Compound	Symmetry	Case	Theory	Remark	Result
Rh(111) with a terrace F coverage of 9.1 nm⁻²	-	etch step *RhF + *F → RhF2(g) (the Rh is an adatom, and takes F from the terrace), 0.99 nm² surface cell	r2SCAN+rVV10	not checked against measurements; another form of the site takes a further ligand with no barrier; its electronic state is in doubt; r2SCAN+rVV10's magnetism here may be an artefact; the open-shell product is less sure	overall barrier including desorption (largest rise from any state to a later one) 2.57 eV
alpha-quartz SiO2	-	As substituting for Si complexed with N substituting for O, charge -1, spin 1/2, about C1 symmetry, nucleus: As with 1 N at 1.70 Å and 3 O at 1.80 to 1.95 Å, part of the defect and with the most spin	r2SCAN on HSE06 geometries	this charge is never the stable one	CQ(⁷⁵As) -200 MHz; atomic spin population (Voronoi partitioning) 0.369 electrons
thermal ALD of NiAl on Al/Ni-terminated NiAl(110) from Ni(tmeda)Cl2, then AlI3, then H2	-	doses: 10 Pa for 2 s then 100 Pa for 10 s then 100 Pa for 10 s, with 5 s purges, tmeda: tetramethylethylenediamine	a mean-field microkinetic model on rev-vdW-DF2 (worse than guessing on published processes)	this model missed its lab check; the model has no sink for the precursor's carbon, so any that stays limits growth; no growth of NiAl, with solid AlN favoured; that may be false, as this functional puts deposition too far uphill	net Al loading per cycle at T = 300 °C 0.027 atoms/nm²; net Ni loading per cycle at T = 300 °C 0.029 atoms/nm²
dissociation step *Al(CH2CHCH2)I → *AlI + *CH2CHCH2 on the (110) facet of RhAl terminated by both Al and Rh	-	-	harmonic transition-state theory on optB88-vdW//rev-vdW-DF2	the same calculation in rev-vdW-DF2 missed its lab check on barriers	log10(kf/s⁻¹) at 200 °C 9.3; log10(kf/s⁻¹) at 300 °C 9.9; log10(kf/s⁻¹) at 400 °C 10.3; log10 of the reverse rate constant in s⁻¹ at 300 °C, per site at unit coverages 7.6
tetragonal rutile SnO2	-	Sc substituting for Sn, using elemental reference phases for the atomic chemical potentials	r2SCAN with HSE06 band edges	not checked against measurements	defect formation energy at mid-gap -3.08 eV; equilibrium charge state for a mid-gap Fermi level -1 e
dissociation of Al(CH3CH(CH2)CH3)2(acac)* into Al(CH3CH(CH2)CH3)(acac)* and CH3CH(CH2)CH3* on Al/Sc-terminated Al3Sc(111)	-	acac: acetylacetonate	RPBE//rev-vdW-DF2	-	transition-state energy relative to the gas-phase reactant 2.20 eV
P-4m2 phase of Si3Ge with indium substituted for 0.694% of its silicon atoms (2.5×10²⁰ dopants per cm³)	-	ordered alloy, periodic array of neutral dopants, site beside 2 Si and 2 Ge, at the undoped r2SCAN lattice, site symmetry mm2, no spin-orbit coupling	TASK on r2SCAN geometries	not checked against measurements; another form is close in energy, and other methods may prefer it; the Fermi level is uncertain	E_VBM − EF 0.181 eV; CBM position above EF 0.853 eV
amorphous InGaZnO4 (cooled at 3 K/ps)	-	O atom (bonded to 2 In and 2 Ga; to 2 In and 1 Ga without the defect; 2.92 Å from the defect) at interstitial H (charge -1; as H on metal; nearest metals In at 1.8 Å, Ga at 2.7 Å, Zn at 2.9 Å, Ga at 2.9 Å and In at 2.9 Å)	r2SCAN	not checked against measurements; a learned potential made the glass; usually not the lowest form at this charge; includes a lasting rearrangement of the glass; without the cell's charged background, about 0.2 eV higher per unit of positive charge; with the core hole its sign may differ	ΔEB(O 1s, initial state) with respect to the pristine-film O average -0.29 eV; initial-state oxygen 1s core-electron binding energy minus that of the same atom without the defect 0.12 eV
NH3 on amorphous Si3N4 with fluorine at 4.3 per nm² and NH at 4.3 per nm²	-	molecular adsorption, coverage 0.86 nm⁻²	RPA+rSE@PBEsol//r2SCAN+rVV10	not checked against measurements; one small patch, and a learned potential made the glass; the surface is metastable, as it has a lower form	E_slab+ads − E_slab − E_ads,free -0.79 eV
the asymmetric 50.1° grain boundary (2 -3 0)/(-2 8 -7) (Σ39) in CsCl-type RuAl	-	-	RPBE	not checked against measurements	GBE 1.56 J m-2
orthorhombic Cs5Cd2Tl11	Amm2, No. 38	crystal structure from r2SCAN, cell edges a, c, b in order of increasing length	r2SCAN	-	product of bulk resistivity and electron mean free path for current along a, with constant mean free path 23.8 ×10⁻¹⁶ Ω m²; b-axis ρ₀λ figure of merit in the constant-mean-free-path approximation 295 ×10⁻¹⁶ Ω m²; resistivity–mean free path product for transport along c, constant-λ approximation 446 ×10⁻¹⁶ Ω m²; ρλ product (constant mean free path, from the direction-averaged conductivity) 62.9 ×10⁻¹⁶ Ω m²
Si–O bond cleavage at SiF2-O in the SiF2O(SiH2O)2 ring (a cluster model of strained SiO2) by HF in aqueous solution	-	with 3 extra explicit water molecules and 1 M etchant, via an associative route	LC-ωPBE-D3(BJ)/SMD//B3LYP-D4	this method missed its lab check	ΔG‡(25 °C, largest rise from reactants or any earlier minimum) 42.8 kJ mol⁻¹; log₁₀(k_TST/s⁻¹) per bond (25 °C, [etchant] = 1 M) 5.3
monolayer GeS in the SnS structure	-	uniaxial strain ε = -2% (zigzag), other in-plane axis fixed, optimized from a polar initial guess	LDA	not checked against measurements	length of the armchair lattice vector 3.965 angstrom; lattice constant along the zigzag direction 3.641 angstrom; vertical centre-to-centre distance between the highest and lowest atoms 2.42 angstrom; cation off-centering along the armchair direction 0.312 angstrom; 2D electric polarization in the plane of the sheet 376 pC/m; metal-ion effective charge averaged over its polar off-centering 5.4 e
clean Si0.75Ge0.25(001)-2×1	-	band of the bend of SiH bonded to Ge and two Si (2 modes per cell) at the reacting site after the step SiH4(g) → SiH3* + H* (at the two atoms of one dimer (bare Si and bare Si)), cell area 2.4 nm²	rev-vdW-DF2	not checked against measurements; the product may have lower forms	IR intensity per cell with the field normal to the surface 0.2 km/mol
otherwise hydrogen-covered silicon (001)-(2×1) surface	-	reaction SbH3(g) → SbH2* + H* (dissociative adsorption; SbH2 goes to the Ge atom and H to the Si atom) at the two atoms of one dimer (bare Si and bare Ge), 2.36 nm² surface cell	transition-state theory on HSE06-D3(BJ)//r2SCAN+rVV10	r2SCAN+rVV10 missed its lab check on barriers	log₁₀ of the rate of crossing the barrier from the gas, per free site, in s⁻¹, at p = 1 Torr and T = 800 °C 4.4; log₁₀ of the rate of crossing the barrier from the gas, per free site, in s⁻¹, at p = 1 Torr and T = 1000 °C 4.1; log10 k (s⁻¹) for barrier crossing from the adsorbed state, 400 °C 8.8; log10 k (s⁻¹) for barrier crossing from the adsorbed state, 600 °C 9.5; log10 k (s⁻¹) for barrier crossing from the adsorbed state, 800 °C 10.0; log10 k (s⁻¹) for barrier crossing from the adsorbed state, 1000 °C 10.3
decomposition of surface-bound MoO2Cl2 to surface-bound MoOCl2 and O on Mo(321) already carrying 10.8 O adatoms per nm²	-	surface cell area 1.11 nm²	r2SCAN+rVV10//rev-vdW-DF2	the same calculation in rev-vdW-DF2 missed its lab check on clean surfaces' barriers; the barrier may be far too high, as the path may not begin at the reactant's lowest pose; the saddle has no imaginary mode on a rigid slab; the layer rearranges into a higher form than its reference, and a lower one may exist; an earlier saddle may be higher	transition-state energy relative to the gas-phase reactant -2.28 eV; difference in gas-referenced transition-state energy between the covered and clean surfaces (covered − clean) 4.29 eV
gaseous TiI⁺	-	triplet, cation of: titanium monoiodide	B2GP-PLYP-D3(BJ)//ωB97X-D3(BJ)	the singlet is spin-contaminated, so the true gap is probably about twice this	ΔE_elec(singlet − triplet) 0.48 eV
Cu2O bulk	Pn-3m	etch reaction 1/2 Cu2O(s) + HCOOH(g) → Cu(HCOO)(g) + 0.5 H2O(g)	HSE06-D3(BJ)//r2SCAN+rVV10	only r2SCAN+rVV10 has a lab check's verdict	ΔE_rxn per atom removed (overall reaction) 2.33 eV
monoclinic HfO2	P2_1/c, No. 14	Li substituting for Hf, μ_tot(q = +1) = 2 μB, μ_tot(q = 0) = 1 μB	r2SCAN	the same atoms are lower as another defect; one charge would lose its carrier to a band; from an extrapolated curve; such values missed their lab check	Franck–Condon energy EFC in final charge state +1, from the ground-state geometry of initial charge state 0 0.79 eV; Huang–Rhys factor on the q = +1 potential energy surface, starting from the q = 0 structure 23
aqueous conversion of [Ge(OH)5]⁻ (trigonal bipyramidal, singlet) to [GeO(OH)3]⁻ (tetrahedral, singlet)	-	reaction balanced with liquid water	ωB97M-V/SMD//B3LYP-D4 with no outer waters	not checked against measurements	change in standard Gibbs free energy at 25 °C 12.7 kJ mol⁻¹
amorphous Al2O3 with 7.2 OH per nm²	-	MoCl5 adsorbed on a full inhibitor layer of ethanethiol (bound by EtSH + OH* → C2H5S* + H2O; 4.5 per nm²), less one molecule per cell,, 1.11 nm² cell	transition-state theory on r2SCAN+rVV10	not checked against measurements; one patch of a glass that a learned potential made; the slab has a lower form; with estimated vibrations	Ea(molecular desorption, 400 °C) in the Arrhenius rate law 1.49 eV; log10(A_des / s⁻¹) for molecular desorption at 400 °C 18.7; log10 of the molecular desorption rate constant in s⁻¹ at 250 °C 4.4; log10 of the molecular desorption rate constant in s⁻¹ at 400 °C 7.6; log10 of the molecular desorption rate constant in s⁻¹ at 550 °C 9.6
amorphous Ta2O5 with 4.7 OH per nm²	-	reaction O-H* + MoO2Cl2 → O-MoO2Cl* + HCl at a full inhibitor layer of ethanol (bound by EtOH + OH* → C2H5O* + H2O; 4.7 per nm²), less one molecule per cell,, 1.27 nm² cell	r2SCAN+rVV10	not checked against measurements; one patch of a glass that a learned potential made; the slab has a lower form	E(separated products) − E(separated reactants) -0.04 eV
amorphous SiC:H dielectric whose H atomic fraction is 42% (represented by Si40C44H60)	-	reaction Si-Si + HF → Si-F + H-Si of one molecule with one Si-Si bond, one representative bond, r = 2.4 Å, attacked atom Si (neighbors H ×1, C ×1, Si ×2), leaving atom Si (neighbors C ×3, Si ×1, angles to the bond 89°/111°/119°)	PBE0-D3(BJ) on r2SCAN+rVV10 geometries	the glass is a bond-switching model; the highest of 2 saddles	theoretical Γ-point band gap of the cell at the transition state 4.21 eV
polar orthorhombic Hf0.5Zr0.5O2 with both Sn substitution (6.25% of cation sites) and uncompensated O-site vacancies (1.56% of O sites)	-	zero stress, single Hf15Zr15Sn2O63 SQS, lowest-energy unconstrained switching path found, 32 f.u. reversed	r2SCAN	not checked against measurements; may be too low; the saddle is unconfirmed; a path that begins at a vacancy wasn't tried	ΔEsw (switching barrier) 45.9 meV per formula unit